Task: estimate the rev-vdW-DF2 result for neutral H_i in intermetallic Ca2Pd3Bi (space group R-3m) (supercell size: 24 atoms, reference: pure elements) (remark: doubtful: it includes the strain energy of another functional's geometry).
Answer: E_form -0.10 eV

Task: estimate the PET-OMat-S (machine-learned potential) result for neutral Ba_i in Ba2CdSe2F2 (space group P-4m2) (supercell size: 28 atoms, reference: pure elements).
Answer: E_form 0.15 eV

Task: estimate the MS1 result for a neutral Cd vacancy in PbCdSn2Te4 (space group P2/m) (32-atom cell, from the pure elements) (remark: doubtful: it includes the strain energy of another functional's geometry).
Answer: E_form 0.91 eV

Task: estimate the GGA-PBEsol result for neutral V_Li in Li2CaGe (lithium calcium germanide) (space group Fm-3m) (supercell size: 64 atoms, reference: pure elements) (remark: doubtful).
Answer: E_form -0.28 eV